DD-r2SCAN predicts that the Zn interstitial (Zn_i) in zinc-blende SiGe (an ordered alloy, net spin 1 μB at charge +1 and 0 μB at charge 0) (remark: such values missed their lab check) has a vertical emission energy for radiative electron capture at charge state +1 of 0.60 eV, a vertical photoionisation energy for electron release from charge state 0 of 0.64 eV, an Eem^vert (h⁺ capture, initial q = 0) of 0.46 eV and an E_abs for hole photoemission to the valence band from q = +1 (vertical) of 0.50 eV. transition-state theory on ωB97M-V//PBE0-D3(BJ) gives the gas-phase reaction ZrEt4 + NH3 → ZrEt3(NH2) + C2H6 (remark: not checked against measurements; the barrier from the reactants' complex may be much higher) a log10 k_eff (s⁻¹) per molecule at 100 Pa co-reactant pressure and 200 °C of -1.2, a log10 k_eff (s⁻¹) per molecule at 100 Pa co-reactant pressure and 300 °C of -0.7 and a log10 k_eff (s⁻¹) per molecule at 100 Pa co-reactant pressure and 400 °C of -0.4. rev-vdW-DF2 gives the conversion of adsorbed C2H4 and adsorbed oxygen into adsorbed CH2CH and adsorbed OH on Mo(111) (remark: this method missed its lab check) an Ea relative to separately adsorbed reactants of 1.14 eV. HSE06 on r2SCAN geometries gives an In atom (neighbours O at 2.07, 2.12, 2.16 and 2.28 Å; H at 1.92 Å; nearest metal Ga at 3.11 Å; 1.92 Å from the defect) at an O vacancy holding one H (charge +1; as H on metal; the missing O was bonded to 2 In and 2 Zn; nearest metals In at 1.9 Å, In at 2.4 Å, Zn at 2.8 Å, Zn at 2.8 Å and Zn at 3.0 Å) in InGaZnO4 (amorphous, quench rate = 270 K/ps) (remark: such values missed their lab check, which had only other elements; a learned potential made the glass) an indium-115 quadrupolar coupling C_Q of 255 MHz and a ηQ of 0.39. rev-vdW-DF2 predicts that the reaction Ta((CH3)3CN)(NH2)* → Ta((CH3)3CN)(NH)* + H* on N-terminated ε-TaN(10-11) (remark: this method puts whole depositions too far uphill) has a ΔE of reaction with adsorbates at infinite separation of -0.67 eV. DFT-r2SCAN gives interstitial C near the interface of SiO2 on 4H-SiC(11-20) (0.8 Å into the amorphous SiO2 from interface 1, bonded to 1 C + 1 O at charge +2, bonded to 1 C + 1 O + 1 Si at charge 0) (remark: one site in one model; a metastable level in HSE06; the same calculation in HSE06 missed its lab check) a defect level (+2/+1) above EV of 4H-SiC of 1.58 eV and a defect level (+1/0) above EV of 4H-SiC of 0.28 eV. r2SCAN+rVV10 predicts that AlMe3 adsorbed on α-quartz SiO2(0001) with 9.7 F per nm² (coverage 0.70 per nm², intact) (remark: at best metastable, as a reacted form is lower in r2SCAN+rVV10) has a minimum Al-F distance between adsorbate Al and surface F of 2.19 Å and a largest Δd(Al-C) on adsorption of 0.011 Å. transition-state theory on r2SCAN+rVV10 (no better than guessing on published processes) gives the initial uptake of tetrakis(dimethylamido)hafnium after the inhibitor acetylacetone (enol) (100 Pa; a layer with a one-molecule gap in each cell wherever it stays) on pair of bare W(110) and, as its reference, amorphous TiO2 with 4.1 OH/nm² (precursor at 10 Pa) (remark: this method missed its lab check on sticking probabilities; first steps on ideal surfaces, not a film's selectivity; one patch of a glass that a learned potential made; this approach missed its lab check on selectivity; uptake on W(110) is rough) a log10 uptake rate on W(110) minus log10 uptake rate on TiO2 at 150 °C of -3.4. r2SCAN on HSE06 geometries predicts that Si on the Hf site (Si_Hf) in HfSiO4 (I41/amd, #141) (charge +2, spin 1, about C1 symmetry, nucleus: Si with 4 O at 1.57 to 1.67 Å, 3.29 Å from the atom with the most spin) (remark: a lower, rearranged state exists) has a net unpaired spin inside the atomic Voronoi polyhedron of -0.017 electrons. harmonic transition-state theory on optB88-vdW//rev-vdW-DF2 predicts that CH3C(O)CHC(CH2)O* → CH3C(O)CHCCH2* + O* on Al/Sc-terminated Al3Sc(111) (remark: the same calculation in rev-vdW-DF2 missed its lab check on barriers) has a log10(kf/s⁻¹) at 200 °C of 8.3, a log10(kf/s⁻¹) at 300 °C of 9.0, a log10(kf/s⁻¹) at 400 °C of 9.4 and a log10 of the reverse reaction rate per site in s⁻¹ at unit coverages and 300 °C of -4.5. PBE0-D3(BJ)//ωB97X-D3(BJ) predicts that the gas-phase dissociative electron attachment e⁻ + ZnEt(tBu) → ZnEt⁻ + tBu (remark: not checked against measurements) has a 0 K thermochemical threshold energy of 1.59 eV. rev-vdW-DF2//r2SCAN+rVV10 predicts that the removal of one surface atom as CF(g) on F/diamond(100), coverage 7.9 F nm⁻², adsorbed on the clean 2×1 reconstruction with symmetric dimers (1.01 nm² cell) (remark: not checked against measurements; an upper bound; its electronic state is in doubt; r2SCAN+rVV10's magnetism here may be an artefact) has a minimum removal energy over the sites sampled, any ligands coming from the surface of 8.61 eV. rev-vdW-DF2 gives AlMe adsorbed on bare Cu(111) (coverage 1.14 per nm², intact) (remark: the same calculation in r2SCAN+rVV10 missed its lab check) an E_ads (negative for stable adsorption) of -2.82 eV. ωB97M-V//ωB97X-D3(BJ) gives the gas-phase dissociative ionization e⁻ + Ga(MeCp)Me2 → Ga(MeCp)Me⁺ + CH3 + 2 e⁻ (remark: not checked against measurements) a 0 K thermochemical threshold energy of 8.33 eV. RPBE//r2SCAN+rVV10 gives the etch reaction AlF3(s) + 3 HCl(g) → AlCl3(g) + 3 HF(g) of bulk AlF3 (R-3c) (remark: only r2SCAN+rVV10 has a lab check's verdict) a ΔE_rxn per atom removed (overall reaction) of 2.43 eV. transition-state theory on rev-vdW-DF2//r2SCAN+rVV10 predicts that the reaction Ru(dmbd)(CO)3 → Ru(dmbd)(CO)2* + CO* (Ru(dmbd)(CO)3 = tricarbonyl(2,3-dimethylbutadiene)ruthenium) at a full inhibitor layer of acetylacetone (enol) (bound by Hacac → C5H7O2* + ½ H2; 3.4 per nm²), less one molecule per cell, on bare (100) face of TiN (1.78 nm² cell, gas at 10 Pa) (remark: not checked against measurements; its electronic state is in doubt; with estimated vibrations) has an activation energy for reaction out of the adsorbed state from the Arrhenius equation at 250 °C of 1.45 eV, a common logarithm of the forward reaction rate coefficient (per second, from the adsorbed state) at 250 °C of -2.2 and a log10 of the gross forward rate per site in s⁻¹ at 250 °C, not corrected for the reverse reaction of -13.8. scalar-relativistic r2SCAN gives the Na–V pair (neutral atoms, isolated) (lowest electronic state found, classical scattering by the repulsive part of the potential, V striking Na at rest, by laboratory energy) (remark: not checked against measurements) a Sn at 322 eV of 393 eV Å², a Sn at 965 eV of 619 eV Å², a Sn at 3216 eV of 950 eV Å² and a Sn at 9648 eV of 1260 eV Å². PBEsol ΔSCF on r2SCAN geometries predicts that Ta on the Hf site (Ta_Hf) in monoclinic HfO2 (charge +1, atom: O with 1 Ta at 1.94 Å and 2 Hf at 2.12 to 2.20 Å, 1.9 Å from the defect) (remark: such values missed their lab check) has an O 1s core-level shift relative to the same site in the perfect crystal of 0.62 eV and an O 1s core-level binding energy shift relative to the average over O sites in the perfect crystal of 0.38 eV. HSE06 on r2SCAN geometries predicts that an O atom (neighbours Ga at 1.92 Å (which has 4 O), In at 2.14 Å (4 O), In at 2.17 Å (6 O); 1.97 Å from the defect) at an O vacancy holding one H (charge 0; as H on metal; the missing O was bonded to 1 In and 2 Ga; nearest metals In at 1.7 Å, Ga at 1.8 Å, In at 2.7 Å, Ga at 2.8 Å and Ga at 3.3 Å) in amorphous mixed oxide of indium, gallium and zinc in the atomic proportions 1:2:1 (remark: not checked against measurements; a learned potential made the glass; it may ionize in a larger cell; this form is never the stable one in HSE06) has a ¹⁷O isotropic hfcc of -71.0 MHz, a smallest-magnitude ¹⁷O A-tensor principal component of -54.0 MHz, an intermediate-magnitude principal component of the oxygen-17 hyperfine interaction of -55.0 MHz and a principal ¹⁷O hyperfine coupling constant of largest magnitude of -103 MHz. PBEsol on r2SCAN geometries predicts that vacancy-assisted Cu migration in Ru (P63/mmc, #194) (on Ru's site, paired with a vacancy of Ru) (remark: the same calculation in r2SCAN missed its lab check on differences between solutes) has an intrinsic diffusion activation energy (equilibrium vacancies) of 4.96 eV and an activation energy of diffusion at a fixed vacancy concentration of 1.92 eV. r2SCAN ΔSCF predicts that the complex formed by Ge on the Al site and an O monovacancy (Ge_Al–V_O) in sapphire (Al2O3) (charge +1, atom: Ge with 5 O at 1.91 to 2.43 Å, part of the defect) (remark: such values missed their lab check) has a Ge 2p core-level shift with respect to Ge_Al in the +1 charge state of -0.97 eV, a Ge 2p initial-state CLS vs. Ge_Al (q = +1) of -0.56 eV and a final-state screening term in ΔEB(Ge 2p) relative to Ge_Al(q = +1) of -0.41 eV. B2GP-PLYP-D3(BJ)//ωB97X-D3(BJ) predicts that the gas-phase dissociative ionization e⁻ + HfCl3(NMe2) → HfCl2(NMe2)⁺ + Cl + 2 e⁻ (remark: not checked against measurements) has a 0 K thermochemical threshold energy of 12.09 eV. rev-vdW-DF2//r2SCAN+rVV10 gives the reaction H2S(g) → SH* + H* (dissociative adsorption) at the two atoms of one dimer (bare Si and bare Si) on clean Si(001) 2×1 (2.36 nm² cell) (remark: r2SCAN+rVV10 missed its lab check on barriers) an activation energy from the adsorbed state of 0.20 eV, an apparent activation energy (TS relative to the separated reactants) of -0.72 eV and a reverse barrier of 1.69 eV. HSE06 on r2SCAN geometries gives Cu dopant on the Ge lattice site at the Shockley partial with 90° between its line and Burgers vector in Ge (Fd-3m, #227) (Burgers vector 1/6⟨112⟩, line along ⟨110⟩, glide plane (111), core structure: glide set, with the double-period reconstruction, one defect per 16.1 Å of line) (remark: not checked against measurements; an electronic state is unsure) a thermodynamically stable defect charge state at the core, midgap Fermi level of -1 e, a lowest-formation-energy charge state in the bulk crystal, EF at midgap of -2 e, a charge transition level ε(+1/0) in the bulk, relative to the VBM of 0.02 eV, a charge transition level ε(0/-1) in the bulk, relative to the VBM of 0.10 eV, a charge transition level ε(-1/-2) in the bulk, relative to the VBM of 0.36 eV and a charge transition level ε(-2/-3) in the bulk, relative to the VBM of 0.55 eV.